{"formula": "sulvanite-type Cu3VTe4", "sg": "P-43m", "case": "(100) surface", "xc": "DFT-r2SCAN", "surface energy [J/m2]": 0.43}
{"formula": "In4AuSr(100) slab", "sg": "Cmcm", "xc": "DFT-r2SCAN", "surface energy [J/m2]": 0.63}
{"formula": "ZrCaO3(10-17) slab", "sg": "R-3", "xc": "DFT-r2SCAN", "surface energy [J/m2]": 1.07}
{"formula": "beta1-V2H(001) slab", "case": "another cut", "xc": "DFT-r2SCAN", "surface energy [J/m2]": 2.01}
{"formula": "NbSnS2(0001) slab", "sg": "P6_3/mmc", "xc": "r²SCAN+rVV10", "surface energy [J/m2]": 0.60}
{"formula": "Zn4YCa(031) slab", "sg": "Immm", "xc": "DFT-r2SCAN", "surface energy [J/m2]": 1.09}
{"formula": "C40 NbSi2", "sg": "P6222", "case": "(0001) surface", "xc": "DFT-r2SCAN", "surface energy [J/m2]": 2.39}
{"formula": "VSn5Mg5LiN12(031) slab", "sg": "Pc", "xc": "DFT-r2SCAN", "remark": "may be polar", "surface energy [J/m2]": 1.68}
{"formula": "Sr3Ca2Ge2N6", "sg": "C2/c", "case": "(11-1) surface", "xc": "DFT-r2SCAN", "surface energy [J/m2]": 0.94}
{"formula": "FeNi2O4(311) slab", "sg": "Fd-3m", "xc": "DFT-r2SCAN", "surface energy [J/m2]": 1.46}
{"formula": "WHg3O4(010) slab", "sg": "C2/c", "xc": "r²SCAN+U", "surface energy [J/m2]": 0.18}
{"formula": "GaInGeAs2(110) slab", "sg": "Imm2", "xc": "r²SCAN+rVV10", "surface energy [J/m2]": 0.87}
{"formula": "Cu5Ag3O4(20-1) slab", "sg": "C2/m", "xc": "r²SCAN+U", "surface energy [J/m2]": 0.65}
{"formula": "La2O2Te", "sg": "I4/mmm", "case": "(001) surface", "xc": "DFT-r2SCAN", "surface energy [J/m2]": 0.70}
{"formula": "BeCN2(31-1) slab", "sg": "Cc", "xc": "r²SCAN+rVV10", "surface energy [J/m2]": 2.00}
{"formula": "Ag2BaSe2(011) slab", "sg": "Pnma", "xc": "r²SCAN+rVV10", "surface energy [J/m2]": 0.68}
{"formula": "GaZnCu2Si2P3S3(10-10) slab", "sg": "P3_1", "xc": "r²SCAN+rVV10", "remark": "may be polar", "surface energy [J/m2]": 0.89}
{"formula": "half-Heusler BiPdSc(110) slab", "xc": "DFT-r2SCAN", "surface energy [J/m2]": 1.13}
{"formula": "IrInAs", "sg": "F-43m", "case": "(210) surface", "xc": "DFT-r2SCAN", "remark": "perhaps lowered by a distortion", "surface energy [J/m2]": 0.60}
{"formula": "CoO2(100) slab", "sg": "Pnma", "xc": "DFT-r2SCAN", "surface energy [J/m2]": 0.95}
{"formula": "IrRh3Sc4(211) slab", "sg": "Im-3m", "xc": "DFT-r2SCAN", "surface energy [J/m2]": 2.04}
{"formula": "Cd3Li2GeTe3Se2S(110) slab", "sg": "Cm", "xc": "r²SCAN+rVV10", "surface energy [J/m2]": 0.30}
{"formula": "10H-SiC(11-21) slab", "sg": "P3m1", "xc": "DFT-r2SCAN", "remark": "may be polar", "surface energy [J/m2]": 3.30, "lab value": "SiC (hexagonal, P63mc): mean surface energy 3 J/m²"}
{"formula": "LaMgPt", "sg": "P-62m", "case": "(11-21) surface", "xc": "DFT-r2SCAN", "surface energy [J/m2]": 0.97}